Calculated properties

## Sc2KF7 (No. 12)
r2SCAN+rVV10 results
V/N: 13.5 Å³/atom

## SrNaSb (No. 129)
DFT-r2SCAN results
ρ: 3.98 g/cc
decomposition energy (negative if stable): 25 meV/atom
cohesive energy Ec: 2.81 eV atom⁻¹

## ZrHf(010) surface (No. 51)
r2SCAN+rVV10 results
surface energy per unit area: 2.08 J m⁻²

## NiTlF7 (No. 4)
r2SCAN+U results
V/N: 12.1 Å³/atom

## Fe2LuSi2 (No. 139), hydrogen at an interstitial site
DFT-r2SCAN results
single-atom hydrogen binding energy in the host: -0.55 eV
partial atomic volume of a single added H atom: 1.9 Å^3
ΔM_tot of the cell on adding one H atom: -0.04 μB

## ZnZrF6 (R-3)
BEEF-vdW results
ρ: 3.55 g/cc

## Tl3SbTeS2 (No. 19)
DD-RSH-CAM results
calculated DD-RSH-CAM band gap: 1.34 eV

## CdBiO2Br (No. 107)
HSE06+D3 results
formation energy: -1.11 eV atom⁻¹

## AlZrPt2 (No. 194)
DFT-r2SCAN results
formation energy: -1.24 eV atom⁻¹

## tetragonal CoSe (P4/nmm), (001) surface
DFT-r2SCAN results
surface energy per unit area: 0.09 J m⁻²

## LaTc3B2 (P6/mmm)
DFT-PBE results
ρ: 8.80 g/cc
decomposition energy (negative if stable): 152 meV/atom
cohesive energy Ec: 6.41 eV atom⁻¹
total DOS at the Fermi energy: 1.14 per eV per atom

## PbRb2Te2 (No. 62)
r2SCAN+rVV10 results
ρ: 4.83 g/cc
decomposition energy (negative if stable): 53 meV/atom
cohesive energy Ec: 2.84 eV atom⁻¹